Al3Sc (space group Pm-3m) (L12 structure, under a constant hydrostatic pressure of 8 GPa, in shear on (111) along [11-2], other stresses relaxed, stress and strain counted from the hydrostatic state) was studied in r2SCAN, where its true shear stress (at 19.5% shear strain) equals 9.07 GPa, its true shear stress (at 21% shear strain) equals 9.02 GPa, its true shear stress (at 21.9% shear strain) equals 8.83 GPa, its true shear stress (at 22.8% shear strain) equals 8.52 GPa and its true shear stress (at 24.5% shear strain) equals 7.59 GPa. the Pt-Al compound PtAl2 (space group Fm-3m) (fluorite structure, (111)[1-10] shear, other stress components relaxed) was studied in r2SCAN, where its true shear stress (at 1.4% shear strain) equals 0.56 GPa, its true shear stress (at 3.5% shear strain) equals 1.37 GPa, its true shear stress (at 7% shear strain) equals 2.53 GPa and its true shear stress (at 8.8% shear strain) equals 2.86 GPa. Within RPBE, Co (space group P6_3/mmc) (pure shear stress on the (0001) plane in the [1-100] direction) is found to have a true shear stress (at 9.6% shear strain) of 5.34 GPa and a true shear stress (at 10.5% shear strain) of 4.97 GPa. A periodically ordered alloy containing 1 Mg_Si per 16 Si lattice sites in Si (space group Fd-3m) (F-43m Si15Mg cell, zero net charge, (111)[11-2] shear deformation with all other strains free to relax) was studied in PBEsol (remark: the structure may change to another form before the highest stress), where its true shear stress (at 5.2% shear strain) equals 0.98 GPa, its true shear stress (at 8.8% shear strain) equals 2.00 GPa, its true shear stress (at 12.2% shear strain) equals 2.80 GPa, its true shear stress (at 15.8% shear strain) equals 3.39 GPa, its true shear stress (at 19.2% shear strain) equals 3.69 GPa and its true shear stress (at 21% shear strain) equals 3.64 GPa. calcium oxide (CaO) (space group Fm-3m) (pure shear stress on the (111) plane in the [11-2] direction) was studied in PBEsol (remark: past the first instability in r2SCAN), where its true shear stress (at 21% shear strain) equals 16.1 GPa, its true shear stress (at 24.5% shear strain) equals 17.8 GPa, its true shear stress (at 28% shear strain) equals 19.3 GPa, its true shear stress (at 31.5% shear strain) equals 20.4 GPa, its true shear stress (at 35% shear strain) equals 21.1 GPa and its true shear stress (at 38.5% shear strain) equals 21.5 GPa. Within RPBE, gallium oxide (Ga2O3) (space group R-3c) (α-Al2O3 structure type, shear plane (0001), shear direction [2-1-10], other σij = 0) is found to have a true shear stress (at 1.4% shear strain) of 0.85 GPa, a true shear stress (at 3.5% shear strain) of 2.09 GPa, a true shear stress (at 7% shear strain) of 4.01 GPa, a true shear stress (at 10.5% shear strain) of 5.50 GPa, a true shear stress (at 12.2% shear strain) of 5.96 GPa and a true shear stress (at 13.2% shear strain) of 6.05 GPa. Within r2SCAN, SiO2 (space group P41212) (α-cristobalite structure, in shear on (001) along [010], other stresses relaxed) is found to have a true shear stress (at 6.1% shear strain) of 4.36 GPa and a true shear stress (at 6.6% shear strain) of 4.47 GPa.